The neutral Hf vacancy in HfTaSe (space group No. 129) (24 atoms/cell) was studied in r²SCAN, where its density of states N(E) averaged over approximately E_F ± 0.4 eV equals 0.539 states/eV per atom.
TiAg4Al (space group No. 65) was studied in LAK, where its density of states N(E) averaged over approximately E_F ± 0.4 eV equals 0.433 states/eV per atom.
Within r2SCAN+SOC, the neutral Ti vacancy in Ti2NbGe2 (space group No. 127) (40 atoms/cell) is found to have a density of states N(E) averaged over approximately E_F ± 0.4 eV of 0.553 states/eV per atom.
Zn substituting for Ni in Ni4Si (space group I4/m) (6.25% Zn) was studied in GGA-PBEsol, where its density of states N(E) averaged over approximately E_F ± 0.4 eV equals 0.989 states/eV per atom.